Computed values

w-boron nitride, (10-10) surface plane, 6.6 Å thick film / non-SCC DFTB+LJ (tight binding) / surface energy: -1.95 J/m2
B1 indium mononitride, (001) surface plane, 14.0 Å thick film / r2SCAN meta-GGA / workfunction: 4.28 eV